Task: estimate the r2SCAN+rVV10 result for an Au_Si center in HfCo2Si2 in I4/mmm (1 out of 10).
Answer: mean density of states in a window of roughly ±0.4 eV centred on EF 0.503 states/eV per atom